DFT results

Task: estimate the ωB97M-V//r²SCAN+rVV10 result for the reaction Ga(CH3)2* + F* + CH4(g) → Ga(CH3)3* + HF(g) at a top Ga atom (originally bonded to 3 F and 2 O) on fluorinated β-Ga2O3(010) with 11.6 F/nm² (1.37 nm² surface cell) (remark: not checked against measurements; a state may be metastable; the surface is metastable, as it has a lower form).
Answer: reaction energy of the ligand's uptake 1.95 eV

Q: What does ωB97M-V/C-PCM//B3LYP-D4 with no outer waters give for the aqueous complexation reaction [Mn(H2O)6]2+ + C3H4N2 = [Mn(C3H4N2)(H2O)5]2+ + H2O (ligand, in any protonation state: pyrazole) (remark: the same calculation in ωB97M-V/SMD missed its lab check)?
A: The log10 of the binding constant at 25 °C is 2.7.

Task: estimate the r²SCAN+rVV10//rev-vdW-DF2 result for the reaction Al(C2H5)2(acac)* → Al(C2H5)(acac)* + C2H5* on Al/Sc-terminated Al3Sc(111) (acac: acetylacetonate) (remark: this method puts whole depositions too far uphill).
Answer: reaction energy (each species adsorbed separately) -0.27 eV

Q: What does rev-vdW-DF2 give for an adatom of F on free-standing pentagonal monolayer PdS2 (remark: not checked against measurements)?
A: The binding energy of the free neutral atom to the sheet (positive if bound) is 2.18 eV.

Task: estimate the HISS result for technetium incorporated on the gallium sublattice in alpha-gallium(III) nitride (N↑ − N↓ equivalent to 1 μB at q = +1 and 0 μB at q = 0).
Answer: mass-weighted displacement ΔQ between the charge states (+1/0) 1.04 amu^½ Å and largest displacement of an atom between the charge states (+1/0) 0.07 Å

Task: estimate the PBEsol + non-self-consistent spin-orbit coupling on rescaled r²SCAN geometries result for a free-standing 0.31 nm thick (010) film of RhSi (Pnma) (2 atomic layers).
Answer: density of states at the Fermi level 0.619 states/(eV atom)

Task: estimate the DFT-r2SCAN result for an O atom (bonded to 2 In and 2 Zn; 3.06 Å from the defect) at an O vacancy holding one H (charge -1; as H on metal; the missing O was bonded to 1 In, 2 Ga and 1 Zn; nearest metals Ga at 1.3 Å, In at 1.7 Å, Zn at 2.7 Å, Ga at 3.1 Å and Zn at 3.3 Å) in amorphous In-Ga-Zn oxide (In:Ga:Zn = 2:1:3) (remark: not checked against measurements; a learned potential made the glass; metals trap two of the electrons, and in HSE06 such forms are almost never as stable as charge +1; without the cell's charged background, about 0.2 eV higher per unit of positive charge; with the core hole its sign may differ).
Answer: initial-state O 1s binding-energy shift (relative to its element's mean in the defect-free film) -0.04 eV and initial-state O 1s binding-energy shift (relative to the same atom without the defect) -0.12 eV

Task: estimate the r²SCAN+rVV10 result for a 5-atom Ir cluster on monolayer WSe2 (lowest heaped or upright form).
Answer: shortest Ir-Ir distance within the cluster 2.41 Å, shortest distance to a surface Se atom 2.32 Å, net Bader charge on the cluster -0.05 e, net Hirshfeld spin moment on the cluster 2.7 μB and adhesion energy against the free cluster frozen in this shape (positive if bound) 4.45 eV

Task: estimate the PBE0-D3(BJ)/SMD//B3LYP-D4 with 12 explicit outer waters result for the aqueous half-reaction [MoOF2(OH)(H2O)2] + H⁺ + e⁻ ⇌ [MoF2(OH)2(H2O)2] (remark: the method's mean absolute error on like measurements is 0.19 V).
Answer: standard reduction potential vs SHE -0.29 V

Task: estimate the B3LYP-D4/C-PCM with 12 explicit outer waters result for the [BOF3]²⁻ dianion in the aqueous phase (singlet tetrahedral complex).
Answer: mean bond length from B to F 1.467 Å, mean bond length from B to oxo 1.370 Å, number of hydrogen bonds donated to the outer waters 0.00 and number of hydrogen bonds accepted from the outer waters 6

Task: estimate the HISS result for an O vacancy with added S near the interface of amorphous HfO2 on amorphous InGaZn4O7 (0.6 Å into the amorphous InGaZn4O7 from interface 1) (remark: one site in one model; a metastable level in HSE06; includes a wider rearrangement of the stack; the same calculation in HSE06 missed its lab check).
Answer: transition level above valence band of amorphous InGaZn4O7 (+3/+2) 1.47 eV

Task: estimate the harmonic transition-state theory on r²SCAN+rVV10//rev-vdW-DF2 result for CHC* + O* → C2* + OH* on Rh(211) (remark: the same calculation in rev-vdW-DF2 missed its lab check on barriers; the slab's lower magnetic state isn't used).
Answer: log10 of the forward rate constant in s⁻¹ (200 °C, per site at unit coverages) -7.9, log10 of the forward rate constant in s⁻¹ (300 °C, per site at unit coverages) -4.2, log10 of the forward rate constant in s⁻¹ (400 °C, per site at unit coverages) -1.5 and log10 of the backward rate constant in s⁻¹ (300 °C, per site at unit coverages) -2.9

Task: estimate the HSE06 on r²SCAN geometries result for an O atom (bonded to 3 In and 1 Zn at 2.00 to 2.29 Å) in non-crystalline In–Ga–Zn oxide with [In]:[Ga]:[Zn] = 4:1:1 (sample 1, generated by quenching, no defect introduced) (remark: such values missed their lab check; a learned potential made the glass).
Answer: quadrupole coupling C_Q of ¹⁷O -2.29 MHz

Task: estimate the r²SCAN+rVV10 result for the reaction O-H* + Y(MeCp)3 → O-Y(MeCp)2* + MeCpH (first ligand exchange) on α-cristobalite SiO2(101) with 4.9 single silanols per nm² (1.63 nm² cell).
Answer: length of the new Y-O bond in the product 2.18 Å

Q: What does r²SCAN+rVV10 give for polar orthorhombic (Pca21) ZrO2 with Mg on 3.12% of the cation sites and compensating vacancies on 1.56% of the O sites ((001) film at -2% biaxial strain, one quasi-random Zr31MgO63 cell, uniform polarization reversal with oxygen crossing the cation planes, through Pbcm) (remark: not checked against measurements)?
A: The switching barrier is 117.8 meV per formula unit, the energy of the reversed state relative to the start, with the dopants left in place is 0.0 meV per formula unit and the spontaneous polarization (half the charge switched along c) is 64.0 μC/cm².

Task: estimate the ωB97M-V/C-PCM//B3LYP-D4 with no outer waters result for the substitution of F⁻ for H2O in [FeF2(H2O)4]⁺ to form [FeF3(H2O)3] in aqueous solution (remark: the same calculation in ωB97M-V/SMD missed its lab check).
Answer: log10 of the binding constant at 25 °C 20.2

Q: What does DFT (LDA) give for rutile TiO2 with 1 Sc for Ti and 1 P for Ti in 8 formula units (lowest arrangement found, stress-free, space group Cm, the ideal rutile cell's axes a ≤ b) (remark: the same calculation in PBEsol on the r2SCAN+rVV10 structure missed its lab check)?
A: The optical permittivity along a is 6.16, the optical permittivity along b is 6.16 and the optical permittivity along c is 7.46.

Task: estimate the transition-state theory on HSE06-D3(BJ)//r²SCAN+rVV10 result for the reaction Mo(CO)5* + H2 → Mo(CO)4(H2)* + CO on AlN(0001), with NH2 on three in four of the top Al atoms and NH3 on the rest, carrying the product of Mo(CO)6 → Mo(CO)5* + CO (1.00 nm² cell, gas at 10 Pa) (remark: not checked against measurements; a lower path may exist; the ligand could probably leave far faster unaided; the polar slab has an unscreened field; the saddle may be that of another motion).
Answer: log10 of the net rate per site in s⁻¹, ignoring competing reactions (150 °C) -8.1, log10 of the net rate per site in s⁻¹, ignoring competing reactions (250 °C) -5.1, log10 of the net rate per site in s⁻¹, ignoring competing reactions (350 °C) -3.1 and log10 of the net rate per site in s⁻¹, ignoring competing reactions (450 °C) -1.7

Task: estimate the PBEsol (partly with r²SCAN force constants) + T-matrix and Boltzmann transport result for a N dopant on an O site (NO) in tetragonal GeO2 (neutral defect, S = 1/2, concentration 1 × 10²⁰ cm⁻³, directionally averaged) (remark: the same calculation in r2SCAN missed its lab check; leaves out scattering by the defect's spin or reorientation).
Answer: lattice thermal conductivity at 300 K (free paths limited by boundaries to 20 nm) 13.5 W/(m K), lattice thermal conductivity at 300 K (free paths limited by boundaries to 100 nm) 24.3 W/(m K) and lattice thermal conductivity at 300 K (free paths limited by boundaries to 1000 nm) 36.3 W/(m K)

Task: estimate the DFT (LDA) result for wurtzite AlN co-doped with Li (4.17% of cation sites) and Ti (8.33% of cation sites) (no applied stress, one SQS realization with cell contents Al42Ti4Li2N48, uniformly poled (one domain)) (remark: not checked against measurements).
Answer: elastic constant C11 357 GPa, elastic constant C12 140 GPa, elastic constant C13 120 GPa, elastic constant C33 309 GPa and elastic constant C44 106 GPa

Q: What does r²SCAN+rVV10 give for the etch step NF3(g) → F (on 1 Ti) + NF2 (on 1 Ti) (NF3 breaking its N-F bond) on (100)-oriented TiC with a clean surface (1.21 nm² surface cell)?
A: The zero-point correction to the adsorption energy before reaction is 0.03 eV.

Q: What does PBEsol on r²SCAN+rVV10 geometries give for a free-standing (01-12) film of 6 cation layers cut from α (corundum, R-3c) Al2O3 (indexed on a 4.8 × 4.8 × 13.0 Å cell, bare) (remark: not checked against measurements)?
A: The surface energy (mean of both faces) is 1.84 J/m2, the energy relative to the bulk α (corundum, R-3c) phase is 464.9 meV per cation and the magnitude of the difference between its faces' vacuum levels is 0.01 eV.

Task: estimate the harmonic transition-state theory on optB88-vdW//rev-vdW-DF2 result for the SiICH2CHCH2* → CH2CHCH2* + SiI* reaction on silicon-terminated PtSi(011) (axes b < a < c) (remark: the same calculation in rev-vdW-DF2 missed its lab check on barriers).
Answer: log10 of the forward rate constant in s⁻¹ (200 °C) 7.9, log10 of the forward rate constant in s⁻¹ (300 °C) 9.0, log10 of the forward rate constant in s⁻¹ (400 °C) 9.8 and log10 of the backward rate constant in s⁻¹ (300 °C, per site at unit coverages) 11.0

Task: estimate the ωB97M-V//ωB97X-D3(BJ) result for the gas-phase reaction Si(CH3)3(N(CH3)2) + B(OH)(OSiH3)2 → Si(CH3)3(OB(OSiH3)2) + HN(CH3)2 (second reactant: a molecular model of boron's hydroxyl; surface modeled: silica) (remark: not checked against measurements).
Answer: reaction enthalpy at 298 K -60.1 kJ/mol, Gibbs energy of reaction at 100 °C and 1 bar -55.4 kJ/mol, Gibbs energy of reaction at 200 °C and 1 bar -53.5 kJ/mol, Gibbs energy of reaction at 300 °C and 1 bar -51.5 kJ/mol and Gibbs energy of reaction at 400 °C and 1 bar -49.4 kJ/mol

Q: What does RPBE//rev-vdW-DF2 give for Al(Me-amd)(CH3)2 adsorbed on Cu(111) (Me-amd: N,N'-dimethylacetamidinate) (remark: the same calculation in rev-vdW-DF2 missed its lab check)?
A: The adsorption energy (negative if bound) is 1.02 eV and the formation energy (against Al(s), CH4(g), NH3(g) and H2(g)) is 6.65 eV.

Task: estimate the rev-vdW-DF2 result for H transfer from adsorbed NH3 to adsorbed acac, giving Hacac* + NH2*, on Ir(211) (Hacac: acetylacetone (enol), acac: acetylacetonate) (remark: the barrier may be too low, as DFT didn't follow the whole path).
Answer: N-H distance in the transition state (breaking bond) 1.43 Å, O-H distance in the transition state (forming bond) 1.11 Å, magnitude of the transition state's imaginary frequency (rigid slab) 319 cm-1, net Bader charge on the adsorbate in the transition state -0.30 e and zero-point correction to the forward barrier -0.11 eV

Q: What does optB88-vdW//rev-vdW-DF2 give for cubic TiF2 (Fm-3m, cubic) (remark: not checked against measurements; open d shells are described poorly without a U)?
A: The formation energy is -2.98 eV/atom.

Task: estimate the RPBE//r²SCAN+rVV10 result for the ligand transfer F* + SiCl4 → Cl* + SiFCl3, which hands Cl to a top Al atom (originally bonded to 6 F; already with 2 Cl in place of as many F) on 6-coordinate surface site on α-AlF3(01-12) (1.92 nm² surface cell) (remark: not checked against measurements; other bonds change too; the ligand ends on another atom).
Answer: reaction energy (from the separated reactants to the separated products) 0.70 eV

Q: What does r²SCAN+rVV10//rev-vdW-DF2 give for the reaction TiI4* → TiI3* + I* on Si-terminated C54-TiSi2(111) precovered with 10.3 Cl per nm² (1.36 nm² cell) (remark: the same calculation in rev-vdW-DF2 missed its lab check on clean surfaces' barriers; the layer has a lower arrangement that the search missed; the surface itself rearranges; counts from the reactant's rearranged layer; the top may be too high, as its layer is in a higher form than the reactant's; may include a further rebuilding of the surface)?
A: The energy of the transition state relative to the gas-phase reactant is 0.88 eV.

Task: estimate the DD-PBE0 on HSE06 geometries result for a H–Zn defect pair (H_{i}–Zn_{Si}) in diamond cubic Si (Fd-3m, cubic) (charge 0, spin 1/2, about C1 symmetry, nucleus: H with 1 Si at 1.48 Å and 1 Zn at 1.75 Å, part of the defect, 3.23 Å from the atom with the most spin) (remark: probably depends on the cell's size).
Answer: isotropic ¹H hyperfine coupling a -0.81 MHz, axial ¹H hyperfine coupling b (A∥ = a + 2b) -0.92 MHz and net spin on the atom (in its Voronoi cell) 0.010 electrons

Task: estimate the DFT-PBEsol result for a cluster of 5 Ru atoms on the bare monoclinic HfO2(-111) surface (prior to any reaction with the substrate) (remark: the same calculation in r2SCAN+rVV10 missed its lab check).
Answer: energy of the heaped or upright form less the flat-lying form -1.25 eV

Task: estimate the G₀W₀@r²SCAN + r²SCAN relaxation energies result for a Cr dopant on a Zr site (CrZr) in monoclinic ZrO2 (P21/c, monoclinic) (remark: less sure for a partly filled d or f shell; the host's gap may be too narrow; not converged with the cell's size; not checked against measurements).
Answer: transition level above valence band (+2/+1) 0.92 eV